Simulation summary

HfZr2TiO8 (space group Imm2), (010) surface, 10.1 Å film by LDA+U (remark: doubtful: it includes the strain energy of another functional's geometry) -> γ_surf 1.35 J/m2
double perovskite Sr2CoTeO6, Co-site Sb, sublattice concentration 1/4 by PBEsol -> net spin magnetisation per cell 8 μ_B, largest single-site spin moment (m_max) 2.350 μ_B